compound  symmetry  system  functional  remark  work-function shift Δφ with respect to the clean surface [eV]
aluminum (Al)  Fm-3m, no. 225  Ag impurity on the (111) surface, surface: vicinal (332) (unreconstructed), step: B (close-packed, triangular microfacet), terrace width: 13.1 Å, line density: 1 Ag/8.5 Å of step, site: substitutional Ag_Al in the step edge  DFT-PBEsol  converged only to about 0.04 eV  0.03